DFT results

Q: What does HSE06 hybrid DFT give for a substitutional Sb impurity at the Po site (Sb$_\text{Po}$) (6-fold site) in Po3 Ra1 in P4/mbm (1-in-24 replacement) (remark: doubtful: the cells may be in different spin or electronic states, so their differences needn't come from the stated change)?
A: The calculated largest eigenvalue gap in the neighborhood of the Fermi level is 0.976 eV and the calculated energy of the lowest unoccupied state relative to the highest occupied state is 0.000 eV.

Q: What does DFT (PBEsol) give for a neutral B interstitial (B$_\text{i}$) in Al1 Ni7 in Fm$\bar{3}$m (32-atom host supercell, Al-rich regime) (remark: doubtful: the cell's symmetry or starting geometry may have kept it from a lower structure)?
A: The formation energy E$_f$ is 0.57 eV.

Q: What does DFT (PBEsol) give for a substitutional Zn impurity at the Co site (Zn$_\text{Co}$) in Co2 Pt1 Y5 in Fmmm (1-in-8 replacement)?
A: The DOS near E$_F$ (about ±0.4 eV) is 1.016 states/eV per atom.

Task: estimate the PET-OMAD-S (machine-learned potential) result for Au3 In2 Pt1 in C2/m (remark: doubtful: it relaxed to a cell whose proportions differ from the given one's by over 8%).
Answer: E$_{form}$ -0.19 eV per atom